DFT results

(001)-oriented SrNiO3 surface (space group Pnma), 8.0 Å film by HISS -> calculated band gap Eg 0.0 eV
wurtz-stannite Ag2CdGeS4, point defect Mo(Ag), 1 in 8 by DFT (PBEsol) -> calculated energy separation between the highest filled and lowest empty states 0.000 eV
TaNb4VN6 (space group R3) by DFT (PBEsol) -> electronic density of states near the Fermi level (within about 0.4 eV) 0.244 states/eV per atom
ScRuCo2C (space group P4/mmm) by LDA (VWN) -> calculated band gap Eg 0.0 eV
LaYSbBi (space group R3m), point defect Se(Sb), 1 in 7 by DFT (PBEsol) -> electronic density of states near the Fermi level (within about 0.4 eV) 0.193 states/eV per atom
(11-20)-oriented Ti2Fe3Sb2 surface (space group R3m), 8.3 Å film by DFT (r2SCAN) -> valence band maximum below the vacuum level 4.1 eV
B2 CoAl (space group Pm-3m), Ru substituting for Co, 1 in 16 by DFT (r2SCAN) -> energy of substitution -0.6 eV
K2NaFeO3 (space group Cmme), point defect S(O) (next to 1 Fe), 1 in 12 by optB88-vdW (remark: doubtful: it includes the strain energy of another functional's geometry) -> energy of substitution 1.4 eV
Sc6ZnSe5 (space group C2/m), neutral Sc vacancy (site 2 of 2), 36-atom cell by hybrid DFT (HSE06) -> electronic density of states near the Fermi level (within about 0.4 eV) 0.298 states/eV per atom
MnNi5 (space group P-62m), (10-10) surface, 7.4 Å film by optB88-vdW (remark: doubtful: it includes the strain energy of another functional's geometry) -> surface energy σ 2.9 J/m^2
4H-ZnS (space group P6_3mc), point defect Zr(Zn) (site 2 of 2), 1 in 16 by DFT (r2SCAN) (remark: doubtful: the moment doesn't fit the electron count, so bands are partly filled on this k-mesh) -> net magnetic moment of the simulation cell (spin only) 1.889 μB, largest local spin magnetic moment μ_spin 0.963 μB
FeCo4Pd2Pt3 (space group Pmm2) by DFT (r2SCAN) -> net magnetization 1.3 μB/atom
Mg4GaSn (space group P4/mmm) by r2SCAN+D3(BJ)-ATM -> electronic density of states near the Fermi level (within about 0.2 eV) 0.346 states/eV per atom
YScIr (space group P31m), point defect Hf(Y), 1 in 9 by DFT (r2SCAN) -> unit-cell edge length a 7.141 Å, c 4.397 Å, average distance from the dopant site to its 15 nearest neighbors 3.271 Å, atomic volume change ΔΩ/Ω0 -0.965 %
LiCa2NTe (space group P4/mmm), neutral point defect V(Te), 30-atom cell, from the pure elements by PET-OMat-S (machine-learned potential) -> defect formation enthalpy ΔHf 3.9 eV
Al2AsN (space group Cm) by TPSS -> calculated band gap Eg 1.5 eV
Hf12ZrAl3 (space group P4/mmm), neutral point defect Zr(Al) (site 2 of 2), 32-atom cell, from the pure elements by SCAN+rVV10 (remark: doubtful: it includes the strain energy of another functional's geometry) -> defect formation enthalpy ΔHf 1.5 eV
(100)-oriented Zr2Rh2Ag surface (space group P4/mbm), 3.7 Å film by SCAN+rVV10 -> work function Φ 4.0 eV
(10-10)-oriented La3BiSe2 surface (space group P-3m1), 7.6 Å film by SevenNet-l3i5 (machine-learned potential) -> surface energy σ 0.8 J/m^2
Y2Sc5InN8 (space group P4/mmm), neutral point defect V(Sc) (site 1 of 2), 32-atom cell, from the pure elements by optB86b-vdW (remark: doubtful: it includes the strain energy of another functional's geometry) -> defect formation enthalpy ΔHf 8.8 eV
Cu7Zn2, film, in (10-10) orientation,, about 12 Å thick by OFR2 -> electronic density of states near the Fermi level (within about 0.2 eV) 0.359 states/eV per atom
Ni2Cu2Al3 (space group I4mm) by hybrid DFT (HSE06) -> calculated band gap Eg 0.0 eV
NbMo4 (space group I4/m) by DFT (r2SCAN) -> V/N 16 Å³/atom
InGaP2 (space group R-3m) by HSEsol -> calculated widest band gap in the vicinity of the Fermi level 0.586 eV, calculated energy separation between the highest filled and lowest empty states 0.586 eV; vs measured: InGaP2 (phase not stated): band gap = 1.83 eV (p-type layer in tandem cell)